DFT results

According to r2SCAN meta-GGA, CuAg<sub>3</sub>Nb<sub>4</sub>O<sub>12</sub> (space group P1, triclinic) has an E<sub>mix</sub> (ref. CuNbO<sub>3</sub> and AgNbO<sub>3</sub>, both P21/c) of 18.96 meV atom⁻¹.